Formula	Symmetry	Functional	Formation enthalpy [eV atom⁻¹]
Cd₂AsBr	No. 122	HSE06 hybrid DFT	-0.52